Calculated properties

| Formula | Symmetry | System | Method | Remark | Result |
|---|---|---|---|---|---|
| Ni$_{2}$Al$_{3}$ | P$\bar{3}$m1, no. 164 | vacancy-mediated Cd diffusion, occupying the Al lattice site, associated with a missing Al atom | r²SCAN | in the lowest pair an atom of Ni has filled the Al vacancy and left its own site empty | Bader charge of Cd in the lowest-energy configuration -0.02 e; magnetic moment of Cd in the lowest-energy state 0 μB; relaxation volume in the lowest-energy state -2.7 Å3; shortest Cd-Ni distance in the lowest-energy state 2.61 Å; shortest Cd-Al distance in the lowest-energy state 2.79 Å |
| CdTe | - | ($\mathrm{V_{Cd}}$ + $\mathrm{F_{Te}}$) complex, charge state +1 | r²SCAN | - | average Bader charge of 2 Cd atoms 5.4 Å from the defect center 0.57 e; Q_Te (Bader, single atom at r = 5.4 Å from the defect centre) -0.58 e; Q_Cd (Bader, single atom at r = 6.2 Å from the defect centre) 0.59 e; average Bader charge of 2 Cd atoms 6.5 Å from the defect center 0.59 e |